DFT results

tetragonal Pt4Si3Sr2Ta (space group P-4m2) | r2SCAN | E_form: -0.87 eV/atom
Ti4Rh4As3P (space group Pm) | PET-OMat-S (machine-learned potential) | E_form: -0.92 eV/atom
trigonal Au2CoIn2 (space group P-3m1) | PET-OMat-S (machine-learned potential) | E_form: 0.08 eV/atom
triclinic C4H4TlI3N2 (space group P-1) | PET-MAD-S 1.6+D3(BJ) (machine-learned potential) | E_form: -0.16 eV/atom
GePtS2Te2 (space group P-3m1) | LDA (remark: doubtful: it includes the strain energy of another functional's geometry) | E_form: -0.31 eV/atom
tetragonal CrNRu2Zn (space group P4/mmm) | RPA@PBEsol (remark: doubtful: it includes the strain energy of another functional's geometry) | E_form: 0.01 eV/atom
monoclinic CsI6Ta (space group C2/m) | HSE06 | E_form: -0.92 eV/atom
tetragonal CuPt3Rh (space group I4mm) | RPA@r²SCAN | E_form: -0.01 eV/atom
tetragonal HfSiTi (space group P4/nmm) | LDA | E_form: -0.48 eV/atom
rhombohedral As3In5NSb (space group R3m) | HSE06 (remark: doubtful: it includes the strain energy of another functional's geometry) | E_form: -0.07 eV/atom
Ca4Cd2As2BiSb (space group Cm) | r2SCAN | E_form: -1.00 eV/atom
monoclinic Ag2AlBiSe4 (space group C2/m) | rMS-RPBEl (remark: doubtful: it includes the strain energy of another functional's geometry) | E_form: -0.27 eV/atom
orthorhombic O4PSc (space group Cmcm) | MS1 | E_form: -3.03 eV/atom
triclinic CoGe2Hf2NiSi2 (space group P1), P1 order with 38% unlike pairs | PBEsol | E_form: -0.58 eV/atom
hexagonal Mo2S6W (space group P-6m2) | rev-vdW-DF2 | E_form: -1.01 eV/atom
hexagonal CaOSZn (space group P6_3mc) | PBEsol+D3(BJ) | E_form: -2.09 eV/atom
tetragonal AlBaLaO4 (space group I4mm) | r2SCAN | E_form: -3.40 eV/atom
orthorhombic LuN4O2Ta2Y (space group Fmm2) | vdW-DF-cx (remark: doubtful: it includes the strain energy of another functional's geometry) | E_form: -2.20 eV/atom
monoclinic P2SSeTe (space group C2/m) | r²SCAN+D3(BJ) (remark: doubtful: it includes the strain energy of another functional's geometry) | E_form: 0.04 eV/atom
trigonal C2MoN2Nb3 (space group P3m1) | HSE06 (remark: doubtful: it includes the strain energy of another functional's geometry) | E_form: -0.78 eV/atom
AgAuNiSn (space group P3m1) | PBEsol | E_form: 0.13 eV/atom
Sr3B2O6 (space group R-3c) | r2SCAN | E_form: -3.13 eV/atom
Ta2HfS2Se4 (space group P3m1) | rev-vdW-DF2 | E_form: -1.03 eV/atom
Mg2Sc2O5 (space group P63/mmc) | SCAN | E_form: -3.41 eV/atom
monoclinic Cu2InLuTe4 (space group P2/m) | r2SCAN | E_form: -0.57 eV/atom
monoclinic Al3As6Ga4InSb2 (space group Cm) | HSE06 | E_form: -0.42 eV/atom
tetragonal CaFSbTe2 (space group P4/nmm) | r²SCAN+D3(BJ) | E_form: -1.66 eV/atom
rhombohedral Co2HgRhSc4 (space group R-3m) | PET-OMat-S (machine-learned potential) | E_form: -0.46 eV/atom
tetragonal Si6Sr (space group P4/mmm) | HSE06 (remark: doubtful: it includes the strain energy of another functional's geometry) | E_form: 0.33 eV/atom
tetragonal Cd3Ni4Ti (space group I4/mmm) | BEEF-vdW | E_form: -0.07 eV/atom
rhombohedral Cd3PbSeTe3 (space group R3m) | SCAN+rVV10 (remark: doubtful: it includes the strain energy of another functional's geometry) | E_form: -0.40 eV/atom
Sc2Sb2S3Te3 (space group P2/m) | r²SCAN+D3(BJ) | E_form: -1.00 eV/atom